Computed values

[MACE-MPA-0 (machine-learned potential)] BaSnWO6 (P312): elastic constant C44 = 28.67 GPa, Poisson's ratio (Hill average) = 0.306, longitudinal speed of sound in a polycrystal = 4.655 km/s, transverse speed of sound in a polycrystal = 2.461 km/s, elastic Debye temperature = 321.4 K